O3-NaCrO2 in R-3m, gap: own, wavelength: 589, thickness: 500 by r2SCAN+U with independent particles and r2SCAN+U's gap, where absorption reaches 1 per μm (remark: by direct transitions alone, 0.30 eV above the indirect gap) => photon energy at which absorption reaches 1 per μm 3.65 eV
Hg3In2Se6 in #5, gap: HSE06, wavelength: 589, thickness: 500 by r2SCAN with independent particles and HSE06's gap, where absorption reaches 1 per μm => photon energy at which absorption reaches 1 per μm 1.09 eV
BaSn3O4 in P-62c, gap: G0W0, wavelength: 589, thickness: 500 by r2SCAN+rVV10 with independent particles and G0W0's gap, where absorption reaches 1 per μm => photon energy at which absorption reaches 1 per μm 3.06 eV
Cu2CdO4 in I41/a, gap: HSE06, wavelength: 589, thickness: 500 by r2SCAN with independent particles and HSE06's gap, where absorption reaches 1 per μm (remark: 0.32 eV above the gap) => photon energy at which absorption reaches 1 per μm 2.08 eV
Ga2MoO6 in #136, gap: HSE06, wavelength: 589, thickness: 500 by r2SCAN with independent particles and HSE06's gap, where absorption reaches 1 per μm (remark: 0.87 eV above the gap) => photon energy at which absorption reaches 1 per μm 2.87 eV
m-Li2ZrO3, gap: HSE06, wavelength: 589, thickness: 500 by r2SCAN with independent particles and HSE06's gap, where absorption reaches 1 per μm (remark: 0.50 eV above the gap) => photon energy at which absorption reaches 1 per μm 6.03 eV
TlBC4N4 in #88, gap: G0W0, wavelength: 589, thickness: 500 by r2SCAN+rVV10 with independent particles and G0W0's gap, where absorption reaches 1 per μm => photon energy at which absorption reaches 1 per μm 8.05 eV
delafossite CuInO2 in #166, gap: HSE06, wavelength: 589, thickness: 500 by r2SCAN with independent particles and HSE06's gap, where absorption reaches 1 per μm (remark: by direct transitions alone, 1.40 eV above the indirect gap) => photon energy at which absorption reaches 1 per μm 3.08 eV
LiTlTi4(PO4)6 in #148, gap: HSE06, wavelength: 589, thickness: 500 by r2SCAN with independent particles and HSE06's gap, where absorption reaches 1 per μm (remark: by direct transitions alone, 0.05 eV above the indirect gap) => photon energy at which absorption reaches 1 per μm 3.88 eV
alpha-GaGeTe, gap: HSE06, wavelength: 589, thickness: 500 by r2SCAN with independent particles and HSE06's gap, where absorption reaches 1 per μm (remark: 0.52 eV above the gap) => photon energy at which absorption reaches 1 per μm 1.61 eV
CdBeS2 in #33, gap: HSE06, wavelength: 589, thickness: 500 by r2SCAN with independent particles and HSE06's gap, where absorption reaches 1 per μm => photon energy at which absorption reaches 1 per μm 3.66 eV
Zn16Ga8PO16N7 in Pm, gap: own, wavelength: 589, thickness: 500 by r2SCAN with independent particles and B3LYP's gap, where absorption reaches 1 per μm (remark: by direct transitions alone, 0.10 eV above the indirect gap) => photon energy at which absorption reaches 1 per μm 2.49 eV
Tl3LaO6 in #11, gap: HSE06, wavelength: 589, thickness: 500 by r2SCAN with independent particles and HSE06's gap, where absorption reaches 1 per μm (remark: by direct transitions alone, 0.22 eV above the indirect gap) => photon energy at which absorption reaches 1 per μm 1.47 eV
chalcopyrite BeSnAs2 in #122, gap: HSE06, wavelength: 589, thickness: 500 by r2SCAN with independent particles and HSE06's gap, where absorption reaches 1 per μm (remark: by direct transitions alone, 0.72 eV above the indirect gap) => photon energy at which absorption reaches 1 per μm 1.98 eV
zircon-type ScVO4 in #141, gap: G0W0, wavelength: 589, thickness: 500 by r2SCAN with independent particles and G0W0's gap, where absorption reaches 1 per μm (remark: 0.49 eV above the gap) => photon energy at which absorption reaches 1 per μm 5.17 eV
BiAlTe in #62, gap: HSE06, wavelength: 589, thickness: 500 by r2SCAN+rVV10 with independent particles and HSE06's gap, where absorption reaches 1 per μm => photon energy at which absorption reaches 1 per μm 1.63 eV
Ag2GeS3 in Cmc21, gap: HSE06, wavelength: 589, thickness: 500 by r2SCAN with independent particles and HSE06's gap, where absorption reaches 1 per μm (remark: by direct transitions alone, 0.19 eV above the indirect gap) => photon energy at which absorption reaches 1 per μm 1.82 eV
spinel CoFe2O4, gap: HSE06, wavelength: 589, thickness: 500 by r2SCAN+U with independent particles and HSE06's gap, where absorption reaches 1 per μm (remark: by direct transitions alone, 1.10 eV above the indirect gap) => photon energy at which absorption reaches 1 per μm 2.80 eV
KBiO2 in #15, gap: HSE06, wavelength: 589, thickness: 500 by r2SCAN with independent particles and HSE06's gap, where absorption reaches 1 per μm (remark: 0.78 eV above the gap) => photon energy at which absorption reaches 1 per μm 3.64 eV
TlNdSe2 in R-3m, gap: HSE06, wavelength: 589, thickness: 500 by r2SCAN with independent particles and HSE06's gap, where absorption reaches 1 per μm (remark: by direct transitions alone, 0.83 eV above the indirect gap) => photon energy at which absorption reaches 1 per μm 2.63 eV
Sc2TiO5 in #36, gap: HSE06, wavelength: 589, thickness: 500 by r2SCAN with independent particles and HSE06's gap, where absorption reaches 1 per μm (remark: by direct transitions alone, 0.06 eV above the indirect gap) => photon energy at which absorption reaches 1 per μm 5.04 eV
Ni2SiO4 in #227, gap: HSE06, wavelength: 589, thickness: 500 by r2SCAN+U with independent particles and HSE06's gap, where absorption reaches 1 per μm (remark: 0.39 eV above the gap) => photon energy at which absorption reaches 1 per μm 5.32 eV
Rb2LiPO4 in #36, gap: HSE06, wavelength: 589, thickness: 500 by r2SCAN+rVV10 with independent particles and HSE06's gap, where absorption reaches 1 per μm (remark: 1.37 eV above the gap) => photon energy at which absorption reaches 1 per μm 7.90 eV
Ag2SeO4 in #70, gap: HSE06, wavelength: 589, thickness: 500 by r2SCAN with independent particles and HSE06's gap, where absorption reaches 1 per μm (remark: by direct transitions alone, 0.59 eV above the indirect gap) => photon energy at which absorption reaches 1 per μm 2.78 eV